| crystal | symmetry | observed | method | modulus of rigidity [GPa] | Young's modulus [GPa] |
|---|---|---|---|---|---|
| BiAl(BO3)2 | #148 | - | r2SCAN | 81 | 210 |
| cubic perovskite cesium cadmium bromide | #221 | CsCdBr3 (P63/mmc): shear modulus = 7.7 GPa (G66, approximate) | r2SCAN+rVV10 | 16 | 40 |
| Sc3Hf6Co8 | I4/mmm | - | r2SCAN | 77 | 190 |
| CaTiN2 | #59 | - | r2SCAN | 59 | 153 |
| Mn(AsF6)2 | P21 | - | r2SCAN+U+rVV10 | 11 | 28 |
| NaNdCoSi | #129 | - | r2SCAN+rVV10 | 21 | 48 |
| NaZn2Ta2F15 | P2/c | - | r2SCAN | 10 | 24 |
| Lu2Ge2O7 (lutetium pyrogermanate) | #4 | - | r2SCAN | 88 | 223 |
| MgZn2Be2Te5 | C2 | - | r2SCAN | 27 | 68 |
| Zr7As8 | #225 | - | r2SCAN | 66 | 164 |
| Mn4(As3O6)(OH)5 | #2 | - | r2SCAN+U+rVV10 | 18 | 47 |
| Li5AlH2F6 | #212 | - | r2SCAN | 30 | 75 |